First-principles data

formula & method & shortest bond from adsorbate Mo to surface Mo [angstrom] & nearest-neighbour C_ads–Mo_surf distance [angstrom] & nearest-neighbour N_ads–Mo_surf distance [angstrom] & intramolecular Mo–C bond length of the adsorbed species [angstrom] & max. C-N bond length (adsorbate) [angstrom] & intramolecular Mo–N bond length of the adsorbed species [angstrom] \\
\hline
Mo(CH3NCH2)(N(CH3)2) adsorbed on Mo(321) & rev-vdW-DF2 & 2.48 & 2.34 & 2.12 & 2.37 & 1.48 & 2.13 \\